With r2SCAN, we obtain for oxygen interstitial (O_i) in low-density amorphous InGaZnO₄, density 5.24 g/cc (q = -1, O bound to Zn (2.02 Å), In (2.27 Å) and In (2.27 Å)) (remark: a learned potential made the glass) a net atomic charge of that O from Bader analysis of -1.07 e.